Calculated properties

rhombohedral GaIrV3Te8 in R3m | r²SCAN | theoretical band gap: 0.00 eV
tetragonal CdBaAsF in P4/nmm, uniaxially strained by -1.5% along [001] | LDA | hole mass (harmonic mean over directions): 0.342 m_e | energy relative to the unstrained cell: 0.682 meV/atom | uniaxial stress, positive in tension: -0.660 GPa